Computed values

Crystal & Symmetry & Case & Method & Remark & Result \\
\hline
Na4CdU3N8 & R-3m, no. 166 & point defect Va_N, Wyckoff position 18h (0.15, 0.85, 0.1) & r²SCAN with HSE06 band edges & - & transition level above valence band (+3/+2) 0.38 eV; transition level below conduction band (+3/+2) 1.89 eV; transition level above valence band (+2/+1) 1.03 eV; transition level below conduction band (+2/+1) 1.25 eV; transition level above valence band (+1/0) 1.27 eV; transition level below conduction band (+1/0) 1.00 eV \\
Sb2Te2S & R-3m, no. 166 & point defect H_i & r²SCAN+rVV10 with HSE06 band edges & - & transition level above valence band (+1/0) 0.46 eV; transition level below conduction band (+1/0) 0.00 eV \\
cubic gallium(III) antimonide & - & point defect C_Sb & r²SCAN+rVV10 with HSE06 band edges & - & transition level above valence band (0/-1) 0.02 eV; transition level below conduction band (0/-1) 0.86 eV \\
molybdenite (molybdenum(IV) sulfide) & P63/mmc, no. 194 & point defect C_i & r²SCAN+rVV10 with HSE06 band edges & - & transition level above valence band (0/-1) 0.68 eV; transition level below conduction band (0/-1) 0.79 eV; transition level above valence band (-1/-2) 1.10 eV; transition level below conduction band (-1/-2) 0.38 eV \\
ilmenite TiSnO3 & - & point defect Al_Ti & r²SCAN+rVV10 with HSE06 band edges & - & transition level above valence band (0/-1) 0.01 eV; transition level below conduction band (0/-1) 1.88 eV \\
Ti2FePtSb2 & I-42d, no. 122 & point defect Se_Sb & r²SCAN with HSE06 band edges & further charges may be stable & transition level above valence band (+1/0) 1.51 eV; transition level below conduction band (+1/0) 0.08 eV \\
Cu2InGaO4 & P-3m1, no. 164 & point defect Sn_In & DD-RSH-CAM & - & transition level above valence band (+1/0) 2.56 eV; transition level below conduction band (+1/0) 0.07 eV \\
Lu2O2(O2) & C2/m, no. 12 & point defect Va_Lu & r²SCAN with HSE06 band edges & further charges may be stable & transition level above valence band (-2/-3) 2.34 eV; transition level below conduction band (-2/-3) 3.58 eV \\
Sr3Ge2B6O16 & P-1 & O vacancy, site 2i at 0.33 0.93 0.2 & r²SCAN with HSE06 band edges & further charges may be stable & transition level above valence band (+2/0) 3.82 eV; transition level below conduction band (+2/0) 2.79 eV \\
B4 zinc(II) oxide & - & Va_O–Cl_O complex & PBE0 & - & transition level above valence band (+3/+1) 1.56 eV \\
CsNaTe & P4/nmm, no. 129 & point defect Ba_Cs & DD-RSH-CAM & - & transition level above valence band (+1/0) 3.76 eV; transition level below conduction band (+1/0) 0.06 eV \\
barium zinc fluoride & Cmc21, no. 36 & point defect H_i & HSE06 & - & transition level above valence band (+1/-1) 4.92 eV; transition level below conduction band (+1/-1) 2.21 eV \\